DFT-r2SCAN gives trigonal Al2ZnPd2Sc (space group P-3m1, #164) an electrons per atom (filled shells, Sc 3d) of 1.9, a band centre from the Fermi level (filled shells, Sc 3d) of -2.08 eV, an electrons per atom (filled shells, Pd 4d) of 9.3, a band centre from the Fermi level (filled shells, Pd 4d) of -3.96 eV, an electrons per atom (filled shells, Zn 3d) of 9.9 and a band centre from the Fermi level (filled shells, Zn 3d) of -7.82 eV.

DFT-r2SCAN predicts that cubic AlIrNiMn (space group F-43m, #216) has a volume of 13.1 Å³/atom.

DFT-r2SCAN gives tetragonal Ir4RhNi (space group P4/mmm, #123) a states at Fermi level with spin-orbit coupling of 0.95 per eV per atom and a cohesive energy with spin-orbit coupling of 5.90 eV/atom.

r2SCAN+rVV10 gives tetragonal Pu2Cs3Cl7 (space group I4/mmm, #139) a sizes of spin moments (with spin-orbit coupling, Pu) of 5.14 μB and a net spin moment (with spin-orbit coupling) of 11.72 μB per formula unit.